a single N-for-O substitution in an amorphous oxide with cation composition In:Ga:Zn = 1:2:1 (O site originally coordinated by three Zn at 1.93, 1.94 and 2.01 Å and one Ga at 2.02 Å) was studied in r2SCAN (remark: a learned potential made the glass; not checked against measurements, and a related check on crystals missed; one site in one model), where its transition level above valence band (+1/-1) equals 0.77 eV.
The reaction Ru(chd)(CO)3 → RuC8H7O2* + H* + CO* (in which further bonds part too; Ru(chd)(CO)3 = tricarbonyl(1,3-cyclohexadiene)ruthenium) on clean (111) facet of Cu (0.88 nm² of surface per supercell) was studied in rev-vdW-DF2//r2SCAN+rVV10 (remark: not checked against measurements; other bonds change too), where its reaction energy (from the separated reactants to the adsorbed products) equals -0.69 eV.
ZrCp(NMe2)3 adsorbed on bare rutile TiO2(110) (intact molecule, surface coverage 0.87 nm^-2) was studied in r2SCAN+rVV10 (remark: at best metastable, as a reacted form is lower in r2SCAN+rVV10), where its deformation energy of the surface equals 1.31 eV, its deformation energy of the adsorbate equals 1.12 eV, its interaction energy of the deformed adsorbate and surface equals -3.92 eV and its nonlocal dispersion term of the adsorption energy equals -0.90 eV.
Within r2SCAN, an O atom (bonded to 3 In and 1 Ga; 3.96 Å from the defect) at interstitial H (charge -1; as a hydroxyl; nearest metals Zn at 2.5 Å, In at 2.6 Å, In at 2.6 Å, Zn at 2.9 Å and Ga at 3.0 Å) in a-InGaZnO (In:Ga:Zn = 2:2:1) (remark: not checked against measurements; a learned potential made the glass; metals trap two of the electrons, and in HSE06 such forms are almost never as stable as charge +1; includes a lasting rearrangement of the glass; without the cell's charged background, about 0.2 eV higher per unit of positive charge; with the core hole its sign may differ) is found to have an initial-state O 1s binding-energy shift (relative to its element's mean in the defect-free film) of 0.10 eV and an initial-state O 1s binding-energy shift (relative to the same atom without the defect) of -0.05 eV.
Y3Zn11 (Immm, orthorhombic) (relaxed using the r2SCAN functional, a the shortest axis and c the longest) was studied in PBEsol, where its ballistic conductance per area (across the (111) plane) equals 0.549 ×10¹⁵ S/m².
Within r2SCAN+rVV10, a free-standing (100) film of 6 cation layers cut from monoclinic (P21/c) Hf0.5Zr0.5O2 (Hf and Zr in alternate planes, with 4 H2O taken up on each face per 27 Å² cell) (remark: not checked against measurements; some molecules are loosely bound and turn easily; sensitive to the arrangement of H) is found to have a mean Bader charge of H2O bound to no cations (at the face with the lower vacuum level) of 0.00 e.
the reaction LaH2(NH2)(g) → LaH2(g) + NH2(g) was studied in PBE0-D3(BJ)//ωB97X-D3(BJ) (remark: not checked against measurements), where its bond dissociation energy at 0 K equals 4.05 eV.
Within r2SCAN, a vacancy of O next to a vacancy of O in wurtzite ZnO (P63mc) (net spin 1 μB at charge +3 and 0 μB at charge +2) (remark: one charge is never the lowest (negative U); the pair isn't bound at some charges; one charge would lose its carrier to a band; from an extrapolated curve; such values missed their lab check) is found to have a relaxation energy (charge +3, from the geometry of charge +2) of 0.67 eV and a Huang Rhys factor (charge +3, from the geometry of charge +2) of 46.
Within r2SCAN+rVV10, polar o-Hf0.5Zr0.5O2 (Pca2_1) with a cation sublattice that is 12.5% Nb and 3.12% vacant, the vacancies compensating the Nb (0 GPa, one Zr14Hf13Nb4O64 quasirandom supercell, lowest of the unconstrained ferroelectric switching paths found, 32 formula units) (remark: not checked against measurements) is found to have a switching barrier of 42.3 meV per formula unit.
Within RPBE, the Σ73 (1 1 12)[1-10] symmetric tilt grain boundary in bcc Mo (remark: not checked against measurements; may depend on the cell's size) is found to have a work of separation of 4.59 J/m².
MoO2Cl2 adsorbed on a full inhibitor layer of methanethiol (bound by MeSH + OH* → CH3S* + H2O; 4.5 per nm²) on a-Al2O3 (7.2 OH/nm²) (1.11 nm² of surface per supercell) was studied in transition-state theory on HSE06-D3(BJ)//r2SCAN+rVV10 (remark: not checked against measurements; one patch of a glass that a learned potential made; the slab has a lower form; with estimated vibrations), where its Arrhenius activation energy of molecular desorption (400 °C) equals 1.25 eV, its log10 of the rate constant of molecular desorption in s⁻¹ (250 °C) equals 5.2, its log10 of the rate constant of molecular desorption in s⁻¹ (400 °C) equals 7.9 and its log10 of the rate constant of molecular desorption in s⁻¹ (550 °C) equals 9.6.
Within optB88-vdW//rev-vdW-DF2, Hf(NH2)(HI)I2 on Hf/N-terminated HfN(100) (remark: the same calculation in rev-vdW-DF2 missed its lab check; the program warned about an electronic state) is found to have a formation energy (against Hf(s), HI(g), NH3(g) and H2(g)) of -7.31 eV.